DFT results

With r²SCAN+rVV10//rev-vdW-DF2, we obtain for atomic I adsorbed on Ru(0001) precovered with 2.5 acac per nm² (1.59 nm² cell, acac: acetylacetonate) (remark: the same calculation in rev-vdW-DF2 missed its lab check on clean surfaces; the clean surface's cell may differ in width) a change in adsorption energy from the clean surface (positive if weaker) of 0.33 eV. With r²SCAN+rVV10, we obtain for a monolayer of SnS-type SnGeSe₂ whose upper sublayer holds Ge and Se and whose lower sublayer holds Sn and Se (uniform polarization reversal at fixed lattice, at the transition state) (remark: not checked against measurements) a shortest Sn-Se distance (Sn with 5 neighbors) of 2.66 Å, a longest Sn-Se distance (Sn with 5 neighbors) of 3.26 Å, a shortest Ge-Se distance (Ge with 5 neighbors) of 2.48 Å and a longest Ge-Se distance (Ge with 5 neighbors) of 3.34 Å. With optB86b-vdW on r²SCAN geometries, we obtain for the Y_Re defect in Re (P6₃/mmc, #194) (remark: not checked against measurements; may not be converged with the cell's size) a solution energy (against bulk Y) of 2.65 eV. Calculations on the band of the Hf-O stretch of O bonded to Ge and Hf (mixed with the Ge-O stretch of O bonded to Ge and Hf; one mode per cell) at the reacting site after the step Ge-O-H* + HfCl4 → Ge-O-HfCl3* + HCl (earlier: GeCl4 binds at O-H and loses Cl as HCl, then H2O replaces the grafted group's Cl with OH, releasing HCl (three times)) on hydroxylated (101) face of α-cristobalite SiO₂ with 4.9 OH nm⁻² present as single silanols (1.6 nm² cell) with rev-vdW-DF2 (remark: the product may have lower forms) yield a mean length of the stretching bonds of 1.936 Å.